{"compound": "bare monoclinic HfO2(001)", "system": "ordered monolayer of the thiol C11H25NS (R-SH → RS* + H*, R = 11-aminoundecyl, H* on a surface anion), 3.79 molecules per nm², 1 per cell", "method": "rev-vdW-DF2", "remark": "this kind of calculation missed its lab check", "ML thickness (top atom of uncoated substrate to top atom of film, leaving out H) [Å]": 11.1}
{"compound": "pristine (010) surface of β-Ga2O3", "system": "ordered monolayer of the phosphonic acid C8H19O3P (R-PO(OH)2 → RPO3H* + H*, R = octyl, H* on a surface anion), 4.37 molecules per nm², 3 per cell", "method": "rev-vdW-DF2", "remark": "this kind of calculation missed its lab check; protons moved, so the layer isn't quite the equation's product", "ML thickness (top atom of uncoated substrate to top atom of film, leaving out H) [Å]": 10.9}
{"compound": "bare rutile GeO2(110)", "system": "ordered monolayer of the phosphonic acid C12H27O3P (R-PO(OH)2 → RPO3H* + H*, R = dodecyl, H* on a surface anion), 4.2 molecules per nm², 3 per cell", "method": "rev-vdW-DF2", "remark": "this kind of calculation missed its lab check; sensitive to the slab's thickness; not every molecule is bonded to the surface; a proton has passed between the heads, so the equation gives their average form", "ML thickness (top atom of uncoated substrate to top atom of film, leaving out H) [Å]": 13.9}
{"compound": "pristine MgO(100)", "system": "ordered monolayer of the amine C8H19N (R-NH2 → RNH2*, R = octyl), 4.55 molecules per nm², 2 per cell", "method": "rev-vdW-DF2", "remark": "this kind of calculation missed its lab check", "ML thickness (top atom of uncoated substrate to top atom of film, leaving out H) [Å]": 10.3}
{"compound": "pristine GaN(10-10)", "system": "ordered monolayer of the alcohol C4H10O (R-OH → RO* + H*, R = butyl, H* on a surface anion), 4.06 molecules per nm², 2 per cell", "method": "rev-vdW-DF2", "remark": "this kind of calculation missed its lab check", "ML thickness (top atom of uncoated substrate to top atom of film, leaving out H) [Å]": 4.7}
{"compound": "clean Ag(111)", "system": "ordered monolayer of the alkyne C14H26 (R-C≡CH → RCC* + ½ H2, R = dodecyl), 3.97 molecules per nm², 2 per cell", "method": "rev-vdW-DF2", "remark": "this kind of calculation missed its lab check", "ML thickness (top atom of uncoated substrate to top atom of film, leaving out H) [Å]": 12.8}
{"compound": "pristine RuAl(110)", "system": "ordered monolayer of the phosphonic acid C4H11O3P (R-PO(OH)2 → RPO3H* + ½ H2, R = butyl), 3.19 molecules per nm², 2 per cell", "method": "rev-vdW-DF2", "remark": "this kind of calculation missed its lab check; r2SCAN+rVV10's magnetism here may be an artefact", "ML thickness (top atom of uncoated substrate to top atom of film, leaving out H) [Å]": 5.7}
{"compound": "pristine RuO2(110)", "system": "ordered monolayer of the thiol C8H18S (R-SH → RS* + H*, R = octyl, H* on a surface anion), 5.1 molecules per nm², 2 per cell", "method": "rev-vdW-DF2", "remark": "this kind of calculation missed its lab check; r2SCAN+rVV10's magnetism here may be an artefact; a packing that reacted further is lower, so the layer may not last; without spin, though the layer may be magnetic", "ML thickness (top atom of uncoated substrate to top atom of film, leaving out H) [Å]": 11.2}
{"compound": "hexagonal La2O3, clean (0001) surface", "system": "ordered monolayer of the thiol C6H6S (R-SH → RS* + H*, R = phenyl, H* on a surface anion), 2.99 molecules per nm², 2 per cell", "method": "rev-vdW-DF2", "remark": "this kind of calculation missed its lab check; includes a rearrangement of the surface", "ML thickness (top atom of uncoated substrate to top atom of film, leaving out H) [Å]": 4.4}
{"compound": "bare Cu(100)", "system": "ordered monolayer of the alcohol C4H10O (R-OH → RO* + ½ H2, R = butyl), 5.26 molecules per nm², 2 per cell", "method": "rev-vdW-DF2", "remark": "this kind of calculation missed its lab check", "ML thickness (top atom of uncoated substrate to top atom of film, leaving out H) [Å]": 5.5}
{"compound": "pristine AlN(10-10)", "system": "ordered monolayer of the carboxylic acid C3H6O2 (R-COOH → RCOO* + H*, R = ethyl, H* on a surface anion), 4.32 molecules per nm², 2 per cell", "method": "rev-vdW-DF2", "remark": "this kind of calculation missed its lab check", "ML thickness (top atom of uncoated substrate to top atom of film, leaving out H) [Å]": 4.3}
{"compound": "clean Al(111)", "system": "ordered monolayer of the alkyne C10H18 (R-C≡CH → RCC* + ½ H2, R = octyl), 3.63 molecules per nm², 1 per cell", "method": "rev-vdW-DF2", "remark": "this kind of calculation missed its lab check", "ML thickness (top atom of uncoated substrate to top atom of film, leaving out H) [Å]": 9.1}
{"compound": "clean Co(0001)", "system": "ordered monolayer of the alcohol C18H38O (R-OH → RO* + ½ H2, R = octadecyl), 5.44 molecules per nm², 2 per cell", "method": "rev-vdW-DF2", "remark": "this kind of calculation missed its lab check", "ML thickness (top atom of uncoated substrate to top atom of film, leaving out H) [Å]": 23.0}
{"compound": "bare Ni(111)", "system": "ordered monolayer of the phosphonic acid C8H19O3P (R-PO(OH)2 → RPO3H* + ½ H2, R = octyl), 4.81 molecules per nm², 1 per cell", "method": "rev-vdW-DF2", "remark": "this kind of calculation missed its lab check", "ML thickness (top atom of uncoated substrate to top atom of film, leaving out H) [Å]": 12.7}
{"compound": "clean (001) surface of tetragonal, β-Mo2N-structured W2N", "system": "ordered monolayer of the carboxylic acid C5H10O2 (R-COOH → RCOO* + ½ H2, R = butyl), 5.46 molecules per nm², 1 per cell", "method": "rev-vdW-DF2", "remark": "this kind of calculation missed its lab check", "ML thickness (top atom of uncoated substrate to top atom of film, leaving out H) [Å]": 7.0}
{"compound": "pristine (001) surface of β-Mo2N", "system": "ordered monolayer of the carboxylic acid C19H38O2 (R-COOH → RCOO* + ½ H2, R = octadecyl), 3.69 molecules per nm², 2 per cell", "method": "rev-vdW-DF2", "remark": "this kind of calculation missed its lab check; r2SCAN+rVV10's magnetism here may be an artefact", "ML thickness (top atom of uncoated substrate to top atom of film, leaving out H) [Å]": 18.0}
{"compound": "clean Pd(111)", "system": "ordered monolayer of the phosphonic acid C8H19O3P (R-PO(OH)2 → RPO3H* + ½ H2, R = octyl), 4.36 molecules per nm², 2 per cell", "method": "rev-vdW-DF2", "remark": "this kind of calculation missed its lab check; r2SCAN+rVV10's magnetism here may be an artefact", "ML thickness (top atom of uncoated substrate to top atom of film, leaving out H) [Å]": 11.3}
{"compound": "bare tetragonal SrTiO3(001), TiO2-ended", "system": "ordered monolayer of the sulfonic acid C12H26O3S (R-SO3H → RSO3* + H*, R = dodecyl, H* on a surface anion), 2.2 molecules per nm², 2 per cell", "method": "rev-vdW-DF2", "remark": "this kind of calculation missed its lab check", "ML thickness (top atom of uncoated substrate to top atom of film, leaving out H) [Å]": 9.2}
{"compound": "clean Nb(110)", "system": "ordered monolayer of the thiol C10H5F17S (R-SH → RS* + ½ H2, R = 1H,1H,2H,2H-perfluorodecyl), 3.72 molecules per nm², 2 per cell", "method": "rev-vdW-DF2", "remark": "this kind of calculation missed its lab check", "ML thickness (top atom of uncoated substrate to top atom of film, leaving out H) [Å]": 14.7}
{"compound": "clean Rh(111)", "system": "ordered monolayer of C6H6O (R-OH → RO* + ½ H2, R = phenyl), 4.6 molecules per nm², 2 per cell", "method": "rev-vdW-DF2", "remark": "this kind of calculation missed its lab check", "ML thickness (top atom of uncoated substrate to top atom of film, leaving out H) [Å]": 5.0}
{"compound": "diamond(111):H at full coverage (one H per topmost C atom)", "system": "ordered monolayer of the alkyne C12H5F17 (C-H* + R-C≡CH → C-CH=CHR*, R = 1H,1H,2H,2H-perfluorodecyl), 3.65 molecules per nm², 2 per cell", "method": "rev-vdW-DF2", "remark": "this kind of calculation missed its lab check", "ML thickness (top atom of uncoated substrate to top atom of film, leaving out H) [Å]": 14.9}
{"compound": "clean Ir(111)", "system": "ordered monolayer of the alkyne C6H10 (R-C≡CH → RCC* + ½ H2, R = butyl), 3.93 molecules per nm², 1 per cell", "method": "rev-vdW-DF2", "remark": "this kind of calculation missed its lab check", "ML thickness (top atom of uncoated substrate to top atom of film, leaving out H) [Å]": 5.5}
{"compound": "α-Al2O3 (surface orientation (1-102), no adsorbates)", "system": "ordered monolayer of the carboxylic acid C11H5F17O2 (R-COOH → RCOO* + H*, R = 1H,1H,2H,2H-perfluorodecyl, H* on a surface anion), 2.74 molecules per nm², 2 per cell", "method": "rev-vdW-DF2", "remark": "this kind of calculation missed its lab check", "ML thickness (top atom of uncoated substrate to top atom of film, leaving out H) [Å]": 11.1}
{"compound": "bare TiN(100)", "system": "ordered monolayer of the carboxylic acid C12H25NO2 (R-COOH → RCOO* + ½ H2, R = 11-aminoundecyl), 3.2 molecules per nm², 2 per cell", "method": "rev-vdW-DF2", "remark": "this kind of calculation missed its lab check", "ML thickness (top atom of uncoated substrate to top atom of film, leaving out H) [Å]": 11.2}